Calculated properties

## GaAgZn2Se4 (Amm2)
r2SCAN meta-GGA results
power reflection coefficient at 589 nm: 23.71 %
RI at 589 nm: 2.847
k at 589 nm: 0.357
RI at 193 nm: 2.248
k at 193 nm: 2.009